Computed values

crystal	symmetry	system	functional	remark	calculated Kane energy at the minimum direct band gap [eV]
monoclinic Sr2PI2	C2/m	gap: HSE06, wavelength: 589, thickness: 500	r2SCAN meta-GGA	-	0.20
orthorhombic Ba2LaInSe5	Cmc2_1	gap: HSE06, wavelength: 589, thickness: 500	r2SCAN meta-GGA	-	0.95
triclinic Bi2OCl2F2	P-1	gap: HSE06, wavelength: 589, thickness: 500	r²SCAN+rVV10	-	0.02
tetragonal Ba2BiH	P4/nmm	gap: HSE06, wavelength: 589, thickness: 500	r²SCAN+rVV10	-	1.47
rhombohedral Ni3TeO6	R-3	gap: HSE06, wavelength: 589, thickness: 500	r²SCAN+U	-	0.10
Lu3H2O3F	P42mc	gap: HSE06, wavelength: 589, thickness: 500	r²SCAN+rVV10	-	0.00
monoclinic MgS2O7	P2_1	gap: G0W0, wavelength: 589, thickness: 500	r2SCAN meta-GGA	-	0.00
rhombohedral BiAlO3	-	gap: HSE06, wavelength: 589, thickness: 500	r²SCAN+D4	-	3.26
monoclinic Ag5Hg2Cl9	C2/m	gap: HSE06, wavelength: 589, thickness: 500	r2SCAN meta-GGA	-	0.01
aragonite-type LaBO3	-	gap: HSE06, wavelength: 589, thickness: 500	r2SCAN meta-GGA	-	0.00
beta-Ag2MoO4	-	gap: HSE06, wavelength: 589, thickness: 500	r²SCAN+rVV10	-	0.00
chalcopyrite LiGaSe2	-	gap: HSE06, wavelength: 589, thickness: 500	r2SCAN meta-GGA	-	3.25
LuSBr	Pmmn	gap: HSE06, wavelength: 589, thickness: 500	r²SCAN+D4	-	0.00
orthorhombic CsTlHfO3	Cmcm	gap: HSE06, wavelength: 589, thickness: 500	r2SCAN meta-GGA	-	0.03
trigonal BiTeCl	P3m1	gap: HSE06, wavelength: 589, thickness: 500	r²SCAN+D4	-	0.68
Nb2I5Br3	P1	gap: HSE06, wavelength: 589, thickness: 500	r²SCAN+D4	-	0.00
β-Ag2HgI4	-	gap: HSE06, wavelength: 450, thickness: 500	r²SCAN+rVV10	-	3.15
GdOF	R-3m	gap: HSE06, wavelength: 589, thickness: 500	r2SCAN meta-GGA	-	0.07
tetragonal WOBr4	I4	gap: HSE06, wavelength: 589, thickness: 500	r²SCAN+rVV10	-	1.57
monoclinic Ba2SbBSe5	C2	gap: HSE06, wavelength: 589, thickness: 500	r²SCAN+rVV10	-	0.03
monoclinic RbLa2CuS6	C2/m	gap: HSE06, wavelength: 589, thickness: 500	r²SCAN+rVV10	-	0.05
orthorhombic Ca2CdAsP	Cmc2_1	gap: HSE06, wavelength: 589, thickness: 500	r2SCAN meta-GGA	-	0.83
hexagonal KZnAs	P6_3/mmc	gap: HSE06, wavelength: 800, thickness: 500	r²SCAN+rVV10	-	8.52
monoclinic BaSrS4	C2	gap: HSE06, wavelength: 589, thickness: 500	r²SCAN+rVV10	-	0.02
tetragonal PbF4	I4_1/amd	gap: HSE06, wavelength: 589, thickness: 500	r²SCAN+rVV10	-	1.02
double perovskite Sr2ZnWO6	P2_1/c	gap: HSE06, wavelength: 589, thickness: 500	r2SCAN meta-GGA	-	0.85
B-type Pm2O3	-	gap: HSE06, wavelength: 589, thickness: 500	DFT (PBE)	4f levels left out	0.02
orthorhombic B2O3	Fdd2	gap: HSE06, wavelength: 589, thickness: 500	r2SCAN meta-GGA	-	0.15
orthorhombic BaCdS2	Pnma	gap: G0W0, wavelength: 589, thickness: 500	r²SCAN+rVV10	-	0.00
cubic Ag3NbSe4	P-43m	gap: HSE06, wavelength: 589, thickness: 500	r²SCAN+rVV10	-	0.00
monoclinic KGeCl3	P2_1/m	gap: G0W0, wavelength: 589, thickness: 500	r2SCAN meta-GGA	-	1.09
PbSe	Cmcm	gap: HSE06, wavelength: 589, thickness: 500	r²SCAN+rVV10	-	2.83